DFT results

Task: estimate the HSE06 result for RbInTe2 (C2/c, No. 15).
Answer: theoretical E_gap 2.21 eV

Task: estimate the r2SCAN result for BaMg2N2 (Pnma, No. 62).
Answer: theoretical E_gap 2.32 eV

Task: estimate the r2SCAN result for Sr2ScTaO6 (P21/c).
Answer: theoretical E_gap 4.03 eV

Q: What does HSE06 give for KCuThSeS2 (Cmcm, No. 63)?
A: The theoretical E_gap is 2.81 eV.

Q: What does HSE06 give for brianite (Na2CaMg(PO4)2)?
A: The theoretical E_gap is 7.18 eV.

Q: What does r2SCAN give for Cr3Nb9S16 (P-6, No. 174)?
A: The theoretical E_gap is 0.00 eV.

Task: estimate the r2SCAN result for KBiO(SO4) (I-4, No. 82).
Answer: theoretical E_gap 2.84 eV

Q: What does HSE06 give for MgSnSe3 (Fddd)?
A: The theoretical E_gap is 1.26 eV.

Q: What does HSE06 give for YSiTe3 (P-1, No. 2)?
A: The theoretical E_gap is 2.11 eV.

Q: What does HSE06 give for cesium uranate (Pnma, No. 62)?
A: The theoretical E_gap is 3.91 eV.

Task: estimate the HSE06 result for Cd30SiSe32 (P-43m).
Answer: theoretical E_gap 1.41 eV

Q: What does r2SCAN give for SrB2O2S2 (C2/c, No. 15)?
A: The theoretical E_gap is 4.64 eV.